First-principles data

1. peroxide defect formed by hole self-trapping (charge state +2) in a-InGaZnO4 (cooling rate 3 K/ps), Fermi level at the conduction band minimum, against the perfect film: HISS (remark: a learned potential made the glass; not checked against measurements, and a related check on crystals missed) standard deviation over sites at the top of the valence band of the formation energy (charge +2) 0.36 eV